clean RuAl(110), ordered monolayer of the phosphonic acid C12H24F3O3P (R-PO(OH)2 → RPO3H* + ½ H2, R = 12,12,12-trifluorododecyl), 3.99 molecules per nm², 1 per cell
functional: rev-vdW-DF2
remark: not checked against measurements; r2SCAN+rVV10's magnetism here may be an artefact
SAM formation energy per molecule vs the unfunctionalized surface and gas-phase precursor (negative if exothermic): -2.82 eV
energy change per unit area on reaction of the gas with the uncoated surface (negative if energy is released): -11.2 eV/nm²
bare-substrate work function: 4.97 eV

clean AlN(10-10), ordered monolayer of the thiol C10H5F17S (R-SH → RS* + H*, R = 1H,1H,2H,2H-perfluorodecyl, H* on a surface anion), 2.59 molecules per nm², 2 per cell
functional: optB88-vdW on rev-vdW-DF2 geometries
remark: not checked against measurements; a packing with broken molecules is lower, so the layer may not last
SAM formation energy per molecule vs the unfunctionalized surface and gas-phase precursor (negative if exothermic): -4.15 eV

clean Al(111) single-crystal surface, ordered monolayer of the amine C8H19N (R-NH2 → RNH2*, R = octyl), 4.84 molecules per nm², 1 per cell
functional: BEEF-vdW on rev-vdW-DF2 geometries
remark: not checked against measurements; a thicker slab binds a little more weakly
SAM formation energy per molecule vs the unfunctionalized surface and gas-phase precursor (negative if exothermic): -0.84 eV

pristine (110) surface of rutile SnO2, ordered monolayer of the carboxylic acid C13H23F3O2 (R-COOH → RCOO* + H*, R = 12,12,12-trifluorododecyl, H* on a surface anion), 4.66 molecules per nm², 2 per cell
functional: r2SCAN+rVV10 on rev-vdW-DF2 geometries
remark: not checked against measurements; sensitive to the slab's thickness; not every molecule is bonded to the surface; protons moved, so the layer isn't quite the equation's product
SAM formation energy per molecule vs the unfunctionalized surface and gas-phase precursor (negative if exothermic): -3.05 eV

pristine (010) surface of β-Ga2O3, ordered monolayer of the sulfonic acid C18H38O3S (R-SO3H → RSO3* + H*, R = octadecyl, H* on a surface anion), 4.37 molecules per nm², 3 per cell
functional: BEEF-vdW on rev-vdW-DF2 geometries
remark: not checked against measurements; the uncoated surface has a lower, rebuilt form
SAM formation energy per molecule vs the unfunctionalized surface and gas-phase precursor (negative if exothermic): -3.48 eV

bare ZrN(100), ordered monolayer of the phosphonic acid C12H27O3P (R-PO(OH)2 → RPO3H* + ½ H2, R = dodecyl), 3.82 molecules per nm², 2 per cell
functional: rev-vdW-DF2
remark: not checked against measurements
SAM formation energy per molecule vs the unfunctionalized surface and gas-phase precursor (negative if exothermic): -4.79 eV
energy change per unit area on reaction of the gas with the uncoated surface (negative if energy is released): -18.3 eV/nm²
bare-substrate work function: 2.73 eV

clean RuO2(110), ordered monolayer of the thiol C6H6S (R-SH → RS* + H*, R = phenyl, H* on a surface anion), 3.4 molecules per nm², 2 per cell
functional: r2SCAN+rVV10 on rev-vdW-DF2 geometries
remark: not checked against measurements; r2SCAN+rVV10's magnetism here may be an artefact; without spin, though the layer may be magnetic
SAM formation energy per molecule vs the unfunctionalized surface and gas-phase precursor (negative if exothermic): -2.44 eV

bare CoSi2(111), ending in a Si-Co-Si trilayer, ordered monolayer of the carboxylic acid C11H5F17O2 (R-COOH → RCOO* + ½ H2, R = 1H,1H,2H,2H-perfluorodecyl), 2.34 molecules per nm², 2 per cell
functional: rev-vdW-DF2
remark: not checked against measurements
SAM formation energy per molecule vs the unfunctionalized surface and gas-phase precursor (negative if exothermic): -1.61 eV
energy change per unit area on reaction of the gas with the uncoated surface (negative if energy is released): -3.8 eV/nm²
bare-substrate work function: 5.31 eV